Formula  Case  Functional  Remark  Result
amorphous oxide with a metal composition of In:Ga:Zn = 2:1:3  24 In atoms, defect-free, quenched sample 4  r2SCAN  such values missed their lab check, which had only other elements; a learned potential made the glass  mean size of the quadrupole coupling C_Q of ¹¹⁵In (over all) 206 MHz; mean size of the quadrupole coupling C_Q of ¹¹⁵In (over the 11 bonded to 5 O) 216 MHz; mean size of the quadrupole coupling C_Q of ¹¹⁵In (over the 13 bonded to 6 O) 197 MHz
amorphous oxide with a metal composition of In:Ga:Zn = 1:4:1  12 In atoms, defect-free, quenched sample 4  HSE06 on r2SCAN geometries  such values missed their lab check, which had only other elements; a learned potential made the glass  mean size of the quadrupole coupling C_Q of ¹¹⁵In (over all) 212 MHz; mean size of the quadrupole coupling C_Q of ¹¹⁵In (over the 3 bonded to 5 O) 261 MHz; mean size of the quadrupole coupling C_Q of ¹¹⁵In (over the 9 bonded to 6 O) 195 MHz
amorphous oxide with a metal composition of In:Ga:Zn = 1:3:6  defect-free  LAK on r2SCAN geometries  such values missed their lab check, which had only other elements; a learned potential made the glass  mean size of the quadrupole coupling C_Q of ¹¹⁵In (mean over 8 quenched samples) 205 MHz; mean size of the quadrupole coupling C_Q of ¹¹⁵In (lowest of 8 quenched samples) 177 MHz; mean size of the quadrupole coupling C_Q of ¹¹⁵In (highest of 8 quenched samples) 260 MHz; scatter (1σ) of the mean size of the quadrupole coupling C_Q of ¹¹⁵In (over 8 quenched samples) 31 MHz
a-In-Ga-O (cation ratio In:Ga = 1:1)  36 In atoms, defect-free, quenched sample 7  r2SCAN  such values missed their lab check, which had only other elements; a learned potential made the glass  mean size of the quadrupole coupling C_Q of ¹¹⁵In (over all) 217 MHz; mean size of the quadrupole coupling C_Q of ¹¹⁵In (over the 16 bonded to 5 O) 228 MHz; mean size of the quadrupole coupling C_Q of ¹¹⁵In (over the 19 bonded to 6 O) 203 MHz